We ran HSE06 on the vacancy-Ga pair (V_C–Ga_Si) in 4H-carborundum (hk pair with h on the Si sublattice and k on the C sublattice, net magnetic moment 0 μB when the charge is +1 and 1 μB when it is 0) and found that its ΔQ (+1/0) is 1.42 amu^½ Å and its largest single-atom relaxation between charge states +1 and 0 is 0.13 Å.
When a free-standing (011) film of 8 cation layers cut from polar orthorhombic (Pca21) HfO2 (polar axis c, 1×2 cell, with 1 × (F⁻ added on the positive face and O replaced by F on the negative face) per 74 Å² cell) is calculated with r2SCAN+rVV10 (remark: not checked against measurements), the avg. bond length (cation layer no. 7 from the +P surface) is 2.123 Å and the avg. bond length (cation layer no. 8 from the +P surface) is 2.058 Å.
When gaseous SnMe3(OiPr) (name: isopropoxotrimethyltin) is calculated with ωB97M-V//ωB97X-D3(BJ), the energy change on structural relaxation of the cation after vertical ionization is -0.53 eV.
When gaseous PCl2(NEtMe) (name: dichloro(ethylmethylamino)phosphine) is calculated with ωB97X-D3(BJ), the energy of zero-point vibrations is 3.159 eV.
We ran ωB97X-D3(BJ) on gaseous Ca(OH)⁻ (singlet, anion of: hydroxocalcium) and found that its r(Ca-O) is 2.045 Å.
When one impact of a neutral 25 eV Ar atom on amorphous SiO₂ surface with a free OH density of 1.4 nm⁻² (0° off-normal, 0 K slab, initial line of flight 0.34 Å from O (z = 0.6 Å) and 1.46 Å from Si (z = 1.2 Å), depth z positive into the slab from the outermost host atom) is calculated with r2SCAN molecular dynamics (remark: the total energy wasn't well conserved; one trajectory, not a mean; a learned potential made the glass), the potential energy change at 370.4 fs is 6.71 eV.
When the reaction In* + 3 F* + SiBr4(g) → In vacancy + InF2Br(g) + SiFBr3(g) at a top In atom (originally bonded to 3 O and 3 F) on bixbyite-structure In₂O₃(111) fluorinated to 3.4 F per nm² (simulation cell with a 1.78 nm² cross-section parallel to the surface) is calculated with HSE06-D3(BJ)//r2SCAN+rVV10 (remark: r2SCAN+rVV10 missed its lab check on which materials etch), the overall reaction energy per atom removed is 4.79 eV.
We ran HSE06 ΔSCF on r2SCAN geometries on an In atom (neighbours O at 2.09, 2.10, 2.16, 2.17, 2.37 and 2.41 Å; nearest metal Ga at 3.14 Å; 2.84 Å from the defect) at interstitial H (charge +1; as a hydroxyl; nearest metals Ga at 2.7 Å, In at 2.8 Å, In at 2.8 Å, In at 2.8 Å and Zn at 2.9 Å) in a-InGaZnO (In:Ga:Zn = 3:1:2) (remark: not checked against measurements; a learned potential made the glass; includes a lasting rearrangement of the glass; without the cell's charged background, about 0.2 eV higher per unit of positive charge) and found that its In 3d chemical shift in binding energy, referenced to the average of all In sites in the defect-free film is 0.24 eV.
When the gas-phase reaction ZnMe(OMe) → ZnHMe + HCHO is calculated with ωB97M-V//PBE0-D3(BJ) (remark: not checked against measurements), the ΔH‡_298K for a single step is 154.6 kJ/mol, the ΔG^‡ for one step at 298 K, 1 bar is 159 kJ/mol, the ΔG^‡ for one step at 500 K, 1 bar is 161 kJ/mol and the ΔG^‡ for one step at 700 K, 1 bar is 162 kJ/mol.
When H₃PO₄-assisted hydrolysis of the Si–N bond in the SiCN cluster model Si(CH₃)₃-NHSiH₃ in aqueous solution (3 additional explicit water molecules, 1 M etchant, direct pathway without adduct formation) is calculated with r2SCAN-D4/SMD//B3LYP-D4 (remark: this method missed its lab check; the change with temperature is unreliable; ωB97M-V's Si-N barriers are far below those from measured etch rates), the log₁₀(k_TST/s⁻¹) per bond (80 °C, [etchant] = 1 M) is 4.2 and the log₁₀(k_TST/s⁻¹) per bond (160 °C, [etchant] = 1 M) is 4.0.
We ran B3LYP-D4/C-PCM on the aqueous cleavage of the Si-O bond of Si(OH)-O at a bridgehead of the cage Si(OSiH2O)3SiH (a cluster model of SiO2) by acid hydrolysis with H3O⁺ (microsolvated by 3 extra waters, 1 mol/L etchant, associative route) (remark: this method missed its lab check; probably too high, as the hydronium must stay beside the bond) and found that its Gibbs energy change at 25 °C on going from the structure at the foot of the ωB97M-V barrier to the one at its top is 98.7 kJ/mol.
We ran r2SCAN+SOC + Boltzmann transport on hexagonal Cu₃Sn [P6₃/mmc, no. 194] (remark: the same calculation in r2SCAN missed its lab check) and found that its a-axis phonon-limited resistivity at 373 K is 9.89 μΩ·cm, its electron-phonon resistivity at 373 K along [001] is 8.28 μΩ·cm and its phonon-limited electrical resistivity at 373 K, averaged over directions is 9.29 μΩ·cm.
We ran r2SCAN+rVV10 on the band of the scissor of CH2 bonded to C and N (mixed with the antisymmetric deformation of CH3 bonded to C; 3 modes per cell) at the reacting site after the step Ge-H* + Hf(NEtMe)4 → Ge-Hf(NEtMe)3* + HNEtMe on Ge(100)-(2×1), with one H on each dimer atom (1.3 nm² cell) (remark: the product may have lower forms) and found that its contrib. of named motion to band is 52 %.
When atomic P adsorbed on Si-terminated MnP-type RhSi(011) (axes b < a < c) is calculated with rev-vdW-DF2, the net atoms-in-molecules (AIM) charge of the adsorbate is -0.65 e, the adsorption-induced work function shift Δφ for a surface area of 1.58 nm² per adsorbate is 0.05 eV and the ω_max of the adsorbate (harmonic) is 311 1/cm.
We ran HISS + transition-state theory with r2SCAN prefactors on H_i defect in amorphous In-Ga oxide, cation ratio In:Ga = 1:5 (simulation cell of 180 atoms, sample ID 1) (remark: a learned potential made the glass; the activation energy is too high, to judge by measurements) and found that its Ea from an Arrhenius fit of the defect diffusivity over 100–400 °C, charge state +1 is 1.42 eV and its log10 of the frequency factor D0 for diffusion in cm²/s, charge +1, 100–400 °C is -1.5.
When an O atom (bonded to 1 Ga and 3 Zn; 3.02 Å from the defect) at an O vacancy (charge +2; the missing O was bonded to 1 In, 2 Ga and 1 Zn; nearest metals Ga at 2.1 Å, Ga at 2.2 Å, In at 2.7 Å, Ga at 3.0 Å and Zn at 3.1 Å) in a-InGaZnO (In:Ga:Zn = 2:1:1) is calculated with r2SCAN (remark: not checked against measurements; a learned potential made the glass; includes a lasting rearrangement of the glass; without the cell's charged background, about 0.2 eV higher per unit of positive charge; with the core hole its sign may differ), the initial-state chemical shift of the O 1s binding energy from its mean in the defect-free film is 0.62 eV and the defect-induced initial-state shift in the O 1s binding energy of the same atom is 0.13 eV.